Compound  Symmetry  Case  Theory  Specific surface energy [J m-2]
Sc2Sr3O6  I4/mmm  (101) slab  r2SCAN  0.85
GaRu2Lu  Fm-3m  (331) slab  r2SCAN  1.61
InAlN2  Pna21  (320) surface  r2SCAN  1.93
Zr2W3Si  P4332  (210) surface  r2SCAN  2.66
SnGa2BeP4  I-4  (121) slab  r2SCAN  1.02
Ti5Ga2N  I4/mmm  (112) surface  r2SCAN  1.91
Nb2LuRb3O8  P-3m1  (01-12) slab  r2SCAN  0.47
NiTaB  Pnma  (112) slab, spin polarisation off  r2SCAN  3.28